DFT results

SrBiCoRuO6 in Pc
functional: r²SCAN
Weiss temperature θW: -25 K